amorphous mixed oxide of indium, gallium and zinc in the atomic proportions 1:1:2, O atom (bonded to 1 In, 1 Ga and 2 Zn; 3.54 Å from the defect) at interstitial H (charge -1; as H on metal; nearest metals Zn at 1.7 Å, In at 1.9 Å, Zn at 3.2 Å, Ga at 3.3 Å and Ga at 3.3 Å) | r²SCAN (remark: such values missed their lab check; a learned potential made the glass; usually not the lowest form at this charge) | quadrupole coupling C_Q of ¹⁷O: 2.84 MHz | field-gradient asymmetry η: 0.79
a bilayer of H-MoSTe (Te-Mo-S from the bottom) on WSe2 in AbA BcB stacking, sites lettered from the bottom, anions in capitals, strained to a common lattice | rev-vdW-DF2 with spin-orbit coupling (remark: not checked against measurements) | valence band maximum relative to the vacuum above (at 0.06 of the way from Γ to K): -6.152 eV | share of the valence band maximum on layer 1 from the bottom: 2 % | share of the valence band maximum on layer 2 from the bottom: 98 % | conduction band minimum relative to the vacuum above (at 0.56 of the way from Γ to K): -5.327 eV | share of the conduction band minimum on layer 1 from the bottom: 71 % | share of the conduction band minimum on layer 2 from the bottom: 29 %